Calculated properties

Task: estimate the PBEsol result for HfZr2TiO8 [#21].
Answer: m_e* 0.83 m₀

Task: estimate the PBE0@PBE result for ZrO2 [P42/nmc].
Answer: calculated direct gap E_g,dir 6.901 eV
In experiments on ZrO2 (tetragonal, P42/nmc), the smallest direct gap is 5.87 eV (film, nanostructure, 5 nm layers in Al2O3 nanolaminate, Al2O3 absorption subtracted, optical transmission and reflection).

Task: estimate the revTPSS result for GaBAsSb [#160] (remark: doubtful).
Answer: D(E) averaged from about 0.2 eV below to about 0.2 eV above E_F 0.346 states/eV per atom

Q: What does PBEsol give for ThSbSe [#129]?
A: The incompressibility is 88 GPa.

Task: estimate the MACE-MPA-0 (machine-learned potential) result for Ga3AlS6 [#146].
Answer: lowest zone-centre optic mode frequency (negative when imaginary) 63.29 1/cm

Task: estimate the revTPSS result for D022 Mn3Ga.
Answer: D(E) averaged from about 0.2 eV below to about 0.2 eV above E_F 0.745 states/eV per atom, mean Fermi velocity ⟨v_F⟩ 3.105 10⁵ m/s, spin polarization near E_F -51.49 % and largest atomic spin magnetic moment 2.796 Bohr magnetons
Experiment gives it an ordered moment of 3.29 μB (D0_22, for Mn, 2b site, total magnitude, tilted 21 deg from c-axis, neutron diffraction).

Q: What does PBE give for Y2Sc3InP6 [#8]?
A: The enthalpy of formation is -1.22 eV per atom.

Q: What does PBE+D3(BJ) give for InGaS2 [#186]?
A: The V/N is 23.8 Å³/atom.

Q: What does PBEsol give for Mg3FeF8 [#65] (+1.8% shear strain between [010] and [100])?
A: The largest atomic spin magnetic moment is 3.555 Bohr magnetons, the E_strain is 0.181 meV/atom and the shear stress is 0.322 GPa.

Task: estimate the PBE result for Pd3NiGe2Si2 [#6] (+2% biaxial strain in the (001) plane).
Answer: D(E) averaged from about 0.2 eV below to about 0.2 eV above E_F 0.250 states/eV per atom, E_strain 6.951 meV/atom and average in-plane stress (tensile positive) 3.440 GPa

Task: estimate the r2SCAN result for Pb2Se2VO8Cl [#4].
Answer: harmonic mean of the directional hole effective masses 3.644 m₀

Q: What does PBE give for NiPd [#166]?
A: The Drude plasma energy ħω_p along the c axis is 5.624 eV, the bulk resistivity × MFP, directional mean is 6.188 10⁻¹⁶ Ω m², the product of resistivity and electron mean free path in the ab plane is 5.765 10⁻¹⁶ Ω m² and the ρλ along the c-axis is 7.253 10⁻¹⁶ Ω m².

Task: estimate the PBE result for Zr3NiSi4 [#6] (remark: doubtful: it includes the strain energy of another functional's geometry).
Answer: enthalpy of formation -0.63 eV per atom

Q: What does PBE+D3(BJ) give for ZrMo2O8 [#164]?
A: The enthalpy of formation is -2.40 eV per atom.

Task: estimate the PET-OMat-S (machine-learned potential) result for MoNbN2 [#123].
Answer: lowest zone-centre optic mode frequency (negative when imaginary) -346.3 1/cm

Task: estimate the r2SCAN result for SnGe [#44] (+1% uniaxial strain along [010]).
Answer: V/N 29.0 Å³/atom